Computed values

r2SCAN run on keutschite (AgCu2AsS4) finished: R(58.4 nm) from TDDFT = 9.7 %, R(30.4 nm) from TDDFT = 0.27 %, attenuation length at a wavelength of 58.4 nm from time-dependent DFT = 13.8 nm, attenuation length at a wavelength of 30.4 nm from time-dependent DFT = 36.1 nm